Computed values

With HSE06 hybrid DFT, we obtain for the (110) surface of intermetallic Ta4Rh5In [No. 123] (thickness t = 8.1 Å) (remark: doubtful: it includes the strain energy of another functional's geometry) a surface energy of 2.47 J/m².

With PET-OMat-S (machine-learned potential), we obtain for a neutral Sc-on-Al antisite in ScZnGaAl [Pmmm] (32-atom cell, from the pure elements) a formation energy of 0.47 eV.

Calculations on a 2D form of PdSnSe4 (palladium tin selenide) [No. 12] (N = 2 layers) with r2SCAN+D3(BJ) yield a cleavage energy of 0.44 J/m².

With HSE06 hybrid DFT, we obtain for the (001) surface of VAlO3 (vanadium aluminum oxide) [No. 11] (thickness t = 14.0 Å) (remark: not the ground state) an ionization potential of 7.23 eV.

Calculations on intermetallic Fe2Sn3Pb [No. 42] with SevenNet-l3i5 (machine-learned potential) yield a bulk modulus of 74 GPa.

Calculations on Tl2PtBr4 [P4/mmm] with r2SCAN meta-GGA yield a mean electron effective mass of 0.63 electron masses.

Calculations on the (110) surface of Cd2OS [Cmc21] (7.0 Å film) with r2SCAN meta-GGA (remark: doubtful: the cells may differ in a second way, such as a distortion that only some of them made, so their differences needn't come from the stated change) yield a surface energy of 0.45 J/m².

Calculations on the (10-10) surface of Hf2Si [P-62m] (6.3 Å film) with HSEsol yield a calculated band gap of 0.00 eV.

With r2SCAN meta-GGA, we obtain for intermetallic Rb2AuBi [No. 63] a lattice constant a of 11.20 Å, a lattice constant b of 7.993 Å and a lattice constant c of 7.125 Å.

With r2SCAN+D3(BJ)-ATM, we obtain for Se substituting for Bi (site 2 of 2) in BaBiO3 [R3] (1 in 8) a net spin moment of the cell of 1 μB and a largest spin moment on one atom of 0.134 μB.

Calculations on the (001) surface of NaPoSe2 [I41/amd] (11.9 Å film) with r2SCAN+SOC yield a work function of 4.58 eV.

Calculations on the (100) surface of Sr2HfS4 (strontium hafnium sulfide) [No. 55] (thickness t = 14.6 Å) with HSE06 hybrid DFT yield a surface energy of 0.83 J/m².

Calculations on the (311) surface of L12 Fe3Ga [No. 221] (thickness t = 4.3 Å) with HSE06 hybrid DFT yield a calculated band gap of 0.00 eV.

Calculations on intermetallic V3Cu [No. 65] with DFT (PBEsol) yield a volume of 12.5 Å³ per atom.

With DFT (PBEsol), we obtain for CaFe2BiO6 (calcium iron bismuth oxide) [No. 146] a density of states within about 0.4 eV of the Fermi level of 0.474 states/eV per atom and a largest spin moment on one atom of 2.606 μB.

Calculations on the neutral point defect Ga_{Cr} in intermetallic CrRh6Ga [No. 123] (supercell of 32 atoms) with DFT (PBEsol) yield a density of states within about 0.4 eV of the Fermi level of 0.957 states/eV per atom, a spin polarisation near the Fermi level of 3.17 %, a net spin moment of the cell of 0.661 μB and a largest spin moment on one atom of 0.659 μB.

With GAM, we obtain for the point defect Fe_{Cd} in chalcopyrite cadmium tin diarsenide (1/8 substitution) a calculated gap between filled and empty levels of 0.000 eV.

With PET-MAD-S 1.6 (machine-learned potential), we obtain for the (100) surface of La4Y4Sc [I4/mmm] (10.6 Å film) a surface energy of 1.04 J/m².

Calculations on the point defect Cl_{S} in FeSeS [No. 14] (1/8 substitution) with r2SCAN meta-GGA yield a substitution energy of 1.06 eV.

With SevenNet-0 (machine-learned potential), we obtain for the point defect N_{S} (site 2 of 2) in BaHf4S8 (barium hafnium sulfide) [No. 166] (1/16 substitution) a substitution energy of -0.04 eV.

With SevenNet-0 (machine-learned potential), we obtain for HfV2MoO6 [R3] (remark: doubtful: it relaxed to a cell whose proportions differ from the given one's by over 8%) an elastic constant C44 of 42.92 GPa, a Poisson's ratio (Hill average) of 0.374, a longitudinal speed of sound in a polycrystal of 5.279 km/s, a transverse speed of sound in a polycrystal of 2.365 km/s and an elastic Debye temperature of 346.8 K.

With HSE06 hybrid DFT, we obtain for the point defect Al_{Ag} (site 2 of 2) in Ag3PSe4 [No. 31] (1/12 substitution) (remark: doubtful: it includes the strain energy of another functional's geometry) a substitution energy of -0.41 eV.

Calculations on the (110) surface of Ta2Nb2CrN5 [I4mm] (4.3 Å film) with PBEsol+DMFT (remark: not the ground state) yield a calculated band gap of 0.00 eV.

With rVV10, we obtain for HfSn2Se6 [R-3] (remark: doubtful: it relaxed to a cell whose proportions differ from the given one's by over 8%) a volume of 26.9 Å³ per atom.